| crystal | symmetry | case | theory | remark | result |
|---|---|---|---|---|---|
| Mo₃Fe₃N | Fd-3m, No. 227 | - | DFT-PBE | not the ground state; doubtful: the run may have ended in a false, metastable or unconverged electronic or spin state | magnetic moment per atom 0.1 μB per atom |
| FePb2TaO6 | Fm-3m | +2% biaxial strain in the (111) plane | DFT-PBEsol | doubtful | magnetic moment per atom 0.5 μB per atom |
| Hf3GeO8 | P4/mmm | - | MACE-MPA-0 (machine-learned potential) | - | ΔEf -3.0 eV atom⁻¹ |
| CuBiTe2 | R3m | at 2 GPa | DFT-PBE | - | lattice constant a 4.369 Å; c lattice constant 23.05 Å; density 6.898 g/cm³; average nearest-neighbor distance 2.700 Å; shortest bond length from Cu to its first coordination sphere 2.530 Å; maximum first-shell Cu–neighbour separation r_max 2.695 Å |
| Cs₄ClBr₃ | Cmmm, No. 65 | -1.5% biaxial strain in the (001) plane | PBE+D4 | doubtful | orientationally averaged effective hole mass (harmonic average) 1.568 m0 |
| Li2CaTa2O7 | I4/mmm | - | DFT-PBEsol | - | ΔEf -2.9 eV atom⁻¹ |
| Ca₂CdZnSe₄ | P4/mmm, No. 123 | - | DFT-PBE | doubtful | D(E) averaged from about 0.2 eV below to about 0.2 eV above EF 0.123 states/eV per atom |
| MnAl₂O₄ spinel | Fd-3m, No. 227 | - | PBEsol+U | - | magnetic moment per atom 0.0 μB per atom |
| LuTaO₄ | P-4m2, No. 115 | - | PET-OMat-S (machine-learned potential) | - | minimum optical phonon frequency ω_min at the Γ point (imaginary modes negative) -145.2 cm-1 |
| TiSSe | - | free-standing 2D crystal | DFT-PBE | - | D(E) averaged from about 0.2 eV below to about 0.2 eV above EF 0.230 states/eV per atom; average in-plane Young's modulus of the sheet 66.09 N/m |
| Ag3Cu3In2 | Pmm2 | +1% uniaxial strain along [100] | PET-OMat-S (machine-learned potential) | doubtful: it relaxed to a cell whose proportions differ from the given one's by over 8% | atomic volume 18 Å³/atom |
| NaBaTiBiO₆ | F-43m, No. 216 | at 12 GPa | DFT-r2SCAN | - | calculated band gap 1.8 eV |
| cubic SrTiO₃ | - | +3% uniaxial strain along [001], other dimensions held | rigid-ion Morse (force field) | - | E_strained − E_unstrained 7.804 meV per atom; uniaxial tensile stress (negative in compression) 6.559 GPa |
| Li2NbOsO6 | R3 | -2.4% biaxial strain in the (0001) plane | DFT-PBEsol | - | D(E) averaged from about 0.2 eV below to about 0.2 eV above EF 0.604 states/eV per atom |
| TiTaSiGe | Pmm2, No. 25 | - | DFT-r2SCAN | - | lattice constant a 3.540 Å; unit cell dimension b 7.625 Å; c lattice constant 4.694 Å; density 8.636 g/cm³; average nearest-neighbor distance 2.594 Å; shortest bond length from Si to its first coordination sphere 2.557 Å |
| HfSiC2 | P3m1 | - | PET-OMAD-S (machine-learned potential) | without LO-TO splitting | ω_max(Γ) 847 cm-1 |
| W₃MoTe₈ | P-6m2, No. 187 | - | DFT-PBEsol | - | calculated smallest valence-to-conduction band gap at the same k-point 0.869 eV |
| HfSi2O6 | C222 | - | DFT-PBE | - | average electron effective mass 0.58 m0 |
| anti-Ruddlesden–Popper Ca₄As₂O | I4/mmm, No. 139 | -1% uniaxial strain along [001] | DFT-PBE | - | orientationally averaged effective hole mass (harmonic average) 0.406 m0 |
| BaMnPbSb | Imm2, No. 44 | on the lattice of BaMnPbBi | DFT-PBE | - | average nearest-neighbor distance 3.116 Å; average distance from the Sb site to its first coordination shell 3.301 Å |
| SrZn₁₃ | Fm-3c, No. 226 | -3% biaxial strain in the (001) plane | DFT-PBEsol | - | D(E) averaged from about 0.4 eV below to about 0.4 eV above EF 0.155 states/eV per atom; E_strained − E_unstrained 20.93 meV per atom; ⟨σ∥⟩ (tension positive) -7.103 GPa |
| B₂NAs | R3m, No. 160 | - | DFT (LDA) | - | D(E) averaged from about 0.2 eV below to about 0.2 eV above EF 0.041 states/eV per atom |
| MgSnAs₂ | R3m, No. 160 | +1.5% uniaxial strain along [11-20] | DFT-PBEsol | doubtful: the k-mesh, or the interpolation on it, may be too coarse | D(E) averaged from about 0.2 eV below to about 0.2 eV above EF 0.079 states/eV per atom |
| Zn3STe2 | Cm | - | PBE0@PBE | - | calculated smallest valence-to-conduction band gap at the same k-point 2.143 eV |